Simulation summary

Compound; Case; Functional; Remark; Result
amorphous HfO2 with 6.7 OH per nm²; reaction O-H* + Si3H8 → O-SiH2(SiH3)* + SiH4, 1.19 nm² cell; rev-vdW-DF2//r2SCAN+rVV10; "not checked against measurements; one patch of a glass that a learned potential made"; "ΔE, separated reactants → adsorbed products -1.35 eV; net reaction energy with reactants and products at infinite separation -0.96 eV; energy cost of desorbing the volatile by-product 0.39 eV"
amorphous SiO2 with 4.1 OH per nm², carrying the product of O-H* + Mo(MeCp)(CO)2(NO) → O-Mo(CO)2(NO)* + MeCpH; H2 adsorbed, surface cell area 1.45 nm²; r2SCAN+rVV10; "one patch of a glass that a learned potential made; the slab has a lower form"; "adsorption-induced dipole moment per cell, positive if its positive end points away from the surface 0.12 e Å; ΔZPE for adsorption 0.14 eV; harmonic ΔS of adsorption at 250 °C and 1 bar -112 J/(mol K)"
NH₂/NH-terminated amorphous Si₃N₄ (4.3 NH₂/nm², 4.3 NH/nm²); "reaction [C6H12BO2]* + Ru(tmm)(CO)3 → [C6H12BO2]Ru(tmm)(CO)2* + CO (Ru(tmm)(CO)3 = tricarbonyl(trimethylenemethane)ruthenium) at a full inhibitor layer of pinacolborane (bound by HBpin + H* → BC6H12O2* + H2; 1.7 per nm²), surface cell area 1.16 nm²"; r2SCAN+rVV10; "one patch of a glass that a learned potential made; the slab has a lower form"; "Bader charge of the reacting O atom at the transition state -1.35 e; Bader charge of the reacting Ru atom at the transition state 0.82 e; Bader charge of the reacting C atom at the transition state 1.18 e"
bare C54-TiSi2(001); reaction Ru(C6H6)(chd) → Ru(C6H6)* + chd* (Ru(C6H6)(chd) = (benzene)(1,3-cyclohexadiene)ruthenium), 1.57 nm² cell; rev-vdW-DF2//r2SCAN+rVV10; "r2SCAN+rVV10 missed its lab check on barriers; from a constrained structure, not a true saddle; the slab has a lower form"; transition-state energy relative to the separated reactants -2.08 eV
disordered RuO₂ adlayer on Ru(0001) with surface OH coverage of 3.8 per nm² (model of native RuOx on Ru); "reaction MoCl5 → MoCl4* + Cl* at a full inhibitor layer of acetylacetone (enol) (bound by Hacac + OH* → C5H7O2* + H2O; 2.5 per nm²), less one molecule per cell,, surface cell area 1.57 nm²"; rev-vdW-DF2//r2SCAN+rVV10; "not checked against measurements; its electronic state is in doubt; one patch of a glass that a learned potential made"; "transition-state energy relative to the separated reactants -1.32 eV; transition-state energy relative to the adsorbed state 0.78 eV; ΔE_TS = E_TS(with inhibitor) − E_TS(without inhibitor), best site on each surface 0.43 eV"
bare cobalt(0001); "reaction Ru(chd)(CO)3 → C9H7O3Ru* + H* (by C-H scission; Ru(chd)(CO)3 = tricarbonyl(1,3-cyclohexadiene)ruthenium), surface cell area 0.84 nm²"; r2SCAN+rVV10; -; "d_TS(C–H) of the bond cleaved in the reaction 1.55 Å; lower bound on the imaginary frequency of the transition state 976 cm^-1; ZPE(TS) − ZPE(separated reactants) -0.28 eV"
bare copper(111); "reaction Ta(NtBu)(NMe2)3 → C10H26N4Ta* + H* (by C-H scission; Ta(NtBu)(NMe2)3 = (tert-butylimido)tris(dimethylamido)tantalum) at a full inhibitor layer of butanethiol (bound by BuSH → C4H9S* + ½ H2; 6.1 per nm²), less one molecule per cell,, surface cell area 1.48 nm², p = 10 Pa"; transition-state theory on rev-vdW-DF2//r2SCAN+rVV10; "not checked against measurements; a product has no bond to the surface, and might desorb; a surface atom is drawn up, over an unknown barrier; an unconfirmed saddle; assumes that the H is carried off; its electronic state is in doubt; with estimated vibrations"; "log₁₀ of the net reaction rate per surface site (s⁻¹) at 150 °C, side reactions ignored -31.0; log₁₀ of the net reaction rate per surface site (s⁻¹) at 250 °C, side reactions ignored -26.0; log₁₀ of the net reaction rate per surface site (s⁻¹) at 350 °C, side reactions ignored -22.6"
bare TiN(100); reaction MoO2(acac)2 → MoO2(acac)* + acac* (MoO2(acac)2 = bis(acetylacetonato)dioxomolybdenum), 1.78 nm² cell; optB88-vdW//r2SCAN+rVV10; "r2SCAN+rVV10 missed its lab check on barriers; a higher saddle may lie on the way; crowded by its periodic images; the adsorbed molecule has a nearly broken bond; the saddle may be that of another motion"; transition-state energy relative to the adsorbed state 0.90 eV
hydroxylated hexagonal La₂O₃(0001) (10.0 OH/nm²); "reaction O-H* + Hf(NMe2)4 → O-Hf(NMe2)3* + HNMe2 (Hf(NMe2)4 = tetrakis(dimethylamido)hafnium) at a full inhibitor layer of aniline (bound by aniline + OH* → C6H6N* + H2O; 3.3 per nm²), less one molecule per cell,, surface cell area 1.20 nm², p = 10 Pa"; transition-state theory on optB88-vdW//r2SCAN+rVV10; "not checked against measurements; the slab has a lower form; the surface has many forms, and lower ones may exist; with estimated vibrations"; "log₁₀ of the net reaction rate per surface site (s⁻¹) at 150 °C, side reactions ignored -7.0; log₁₀ of the net reaction rate per surface site (s⁻¹) at 250 °C, side reactions ignored -6.8; log₁₀ of the net reaction rate per surface site (s⁻¹) at 350 °C, side reactions ignored -6.7"
O-Mo(NtBu)2(NMe2)* on amorphous Ta₂O₅ (4.7 OH nm⁻²) formed from (tBuN)2(NMe2)2Mo and O-H* by HNMe2 elimination; reaction Mo(NtBu)2(NMe2)* + H2 → MoH(NtBu)(NHtBu)(NMe2)*, surface cell area 1.27 nm², p = 10 Pa; transition-state theory on r2SCAN+rVV10; "not checked against measurements; one patch of a glass that a learned potential made; the reference surface relaxed to a lower form; the slab has a lower form; with estimated vibrations"; "log10 of the prefactor of the reaction from the adsorbed state in s⁻¹ at 250 °C 10.1; log10 of the surface reaction rate constant relative to the adsorbed state, k in s⁻¹, T = 250 °C -3.4"
a-Al₂O₃ (7.2 OH/nm²); "reaction O-H* + MoO2(acac)2 → O-MoO2(acac)* + Hacac (MoO2(acac)2 = bis(acetylacetonato)dioxomolybdenum) at a full inhibitor layer of bis(dimethylamino)dimethylsilane (bound by SiMe2(NMe2)2 + H* → SiC4H12N* + C2H7N; 1.8 per nm²), surface cell area 1.11 nm², p = 10 Pa"; transition-state theory on optB88-vdW//r2SCAN+rVV10; "not checked against measurements; a higher saddle may lie on the way; an unconfirmed saddle; crowded by its periodic images; one patch of a glass that a learned potential made; the slab has a lower form; with estimated vibrations"; "log₁₀ of the net reaction rate per surface site (s⁻¹) at 150 °C, side reactions ignored -2.9; log₁₀ of the net reaction rate per surface site (s⁻¹) at 250 °C, side reactions ignored -3.2; log₁₀ of the net reaction rate per surface site (s⁻¹) at 350 °C, side reactions ignored -3.4"
hydroxylated wurtzite ZnO(0001), with 5.6 bridging OH per nm²; "bis(ethylcyclopentadienyl)ruthenium adsorbed on a full inhibitor layer of aniline (bound by aniline + OH* → C6H6N* + H2O; 4.9 per nm²), 1.44 nm² cell, gas at 10 Pa"; transition-state theory on HSE06-D3(BJ)//r2SCAN+rVV10; "not checked against measurements; the polar slab has an unscreened field; with estimated vibrations"; log10 of the equilibrium fractional coverage of the molecular (non-dissociated) precursor state at 250 °C, ignoring its reactions -7.4
bare platinum(111); "reaction [C5H4N]* + Ru(tmm)(CO)3 → [C5H4N]Ru(tmm)(CO)2* + CO (Ru(tmm)(CO)3 = tricarbonyl(trimethylenemethane)ruthenium) at a full inhibitor layer of pyridine (bound by pyridine → C5H4N* + ½ H2; 4.2 per nm²), surface cell area 1.67 nm², p = 10 Pa"; transition-state theory on rev-vdW-DF2//r2SCAN+rVV10; "not checked against measurements; a structure isn't fully relaxed; from a constrained structure, not a true saddle; other bonds change too; the top may be a constrained point on the way into the layer; with estimated vibrations"; log10 of the surface reaction rate constant relative to the adsorbed state, k in s⁻¹, T = 250 °C -16.3
Si(110) slab with one H adsorbed on each Si atom of the top layer; Mo(CO)6 adsorbed, surface cell area 1.25 nm², p = 10 Pa; transition-state theory on r2SCAN+rVV10; not checked against measurements; log10 of the equilibrium fractional coverage of the molecular (non-dissociated) precursor state at 250 °C, ignoring its reactions -10.1
bare Mo(110); "reaction MoF6 → MoF4* + F* + F* at a full inhibitor layer of (dimethylamino)trimethylsilane (bound by SiMe3(NMe2) → SiC5H14N* + ½ H2; 2.0 per nm²), 1.54 nm² cell, gas at 10 Pa"; transition-state theory on rev-vdW-DF2//r2SCAN+rVV10; "not checked against measurements; other bonds change too; the inhibitors move aside, over an unknown barrier; with estimated vibrations"; "log₁₀ of the net reaction rate per surface site (s⁻¹) at 250 °C, side reactions ignored 4.2; log₁₀ of the net reaction rate per surface site (s⁻¹) at 400 °C, side reactions ignored 4.1; log₁₀ of the net reaction rate per surface site (s⁻¹) at 550 °C, side reactions ignored 4.1"
(2×1)-reconstructed Si₀.₅Ge₀.₅(100) with each dimer atom capped by one H; MoF6 adsorbed, surface cell area 1.22 nm², p = 10 Pa; transition-state theory on rev-vdW-DF2//r2SCAN+rVV10; "not checked against measurements; an electron probably moves on adsorption; one random arrangement of the alloy"; log10 of the equilibrium fractional coverage of the molecular (non-dissociated) precursor state at 250 °C, ignoring its reactions -5.9